DFT results

- TiFeP [P-62m], selenium replacing phosphorus (Se_{P}) (next to 3 Fe and 6 Ti), 1/9 substitution: r2SCAN+SOC density of states within about 0.4 eV of the Fermi level 0.669 states/eV per atom
- V6Ga2C, thin film exposing the (101) face, ca. 9 Å thick, in the ordered crystal's own setting, outermost V sites occupied by Ta: GAM work function 3.85 eV
- ordered Ge0.25Si0.75 [I-42d], (110) surface, film thickness: 15.5 Å, termination: H: LAK electron affinity 3.33 eV
- LaCeIr2Ga6 [Amm2]: WC density of states within about 0.4 eV of the Fermi level 1.258 states/eV per atom
- MgAl4O7 [C2/c], neutral aluminum-site vacancy (V_{Al}) (site 1 of 2), supercell size: 48 atoms: DFT-PBEsol computed widest gap near the Fermi level 3.706 eV, computed gap between filled and empty levels 0.000 eV
- Pt2Au, thin film exposing the (0001) face, approximately 14 Å thick, {111} in cubic notation, with iridium replacing the outermost platinum: DFT (r2SCAN) computed band gap 0.00 eV
- CoPd2 [C2/m], (100) surface, d_slab = 9.7 Å: EAM (force field) surface energy 1.90 J/m2
- RuRh4Al5 [P4/mmm], (110) surface, 8.4 Å film: DFT (r2SCAN) work function 4.79 eV
- Ba2V5O9 [P4/mmm], sulfur replacing oxygen (S_{O}) (site 4 of 4), 1/18 substitution: AM05 density of states within about 0.4 eV of the Fermi level 0.425 states/eV per atom
- TaMo6 [I4/mmm], (100) surface, 6.3 Å film: DFT-PBEsol (remark: doubtful: the cells may differ in a second way, such as a distortion that only some of them made, so their differences needn't come from the stated change) density of states within about 0.2 eV of the Fermi level 1.043 states/eV per atom
- Pt3In2 [P63/mmc], Sr substituting for In (site 1 of 3), 1 in 16: DFT-PBEsol density of states within about 0.4 eV of the Fermi level 0.257 states/eV per atom
- BiSbIn6S12 [Pm]: DFT (r2SCAN) computed band gap 1.88 eV